Q: What does PBEsol give for Si: the Si(001) surface with 1 B, 4 P and 1 H added, structure 906b3e?
A: The energy relative to the starting structure is -2.43 eV.